Computed values

monoclinic Ba3SrLi3AgAs4 [Cm, #8] was studied in HSE06, where its theoretical energy gap equals 1.33 eV. cubic intermetallic ScRhCuZn [F-43m, #216] was studied in HSE06, where its theoretical energy gap equals 0.00 eV. monoclinic Zn3Sn3Sb4P2 [Cm, #8] was studied in PBEsol (remark: doubtful: it relaxed to a cell whose proportions differ from the given one's by over 8%), where its theoretical energy gap equals 0.00 eV. cubic intermetallic CuPtAgAl [F-43m, #216] was studied in r2SCAN, where its theoretical energy gap equals 0.00 eV. Within QSGW, cubic H (hydrogen) [Pa-3, #205] (remark: doubtful: the pseudopotential, basis or grid may have caused an error) is found to have a theoretical energy gap of 16.25 eV. In the lab, H2 (solid, P63/mmc) shows a band gap of 15.0 eV (solid molecular hydrogen). Within r2SCAN, tetragonal InAl2BN4 [P-42m, #111] (biaxially strained by +3% in the (001) plane) is found to have a theoretical energy gap of 2.19 eV. Within HSE06, cubic intermetallic ZrTaMo2 [Fm-3m, #225] (at the lattice parameters of ZrTaNb2) is found to have a theoretical energy gap of 0.00 eV. cubic AgZnF3 (silver zinc fluoride) [Pm-3m, #221] (at the lattice parameters of KZnF3) was studied in TASK, where its theoretical energy gap equals 3.46 eV. Within HSE06, cubic intermetallic LaAu2Cd [Fm-3m, #225] is found to have a theoretical energy gap of 0.00 eV. Within HSE06, orthorhombic CaLaSi2 (calcium lanthanum silicide) [Amm2, #38] is found to have a theoretical energy gap of 0.00 eV. Within GW (G0W0@r2SCAN), GePtS2Se2 [Imm2] (on the lattice of SnPtS2Se2) is found to have a theoretical energy gap of 1.15 eV. tetragonal Mg6AlGe (magnesium aluminum germanide) [P4/mmm, #123] was studied in HSE12, where its theoretical energy gap equals 0.00 eV.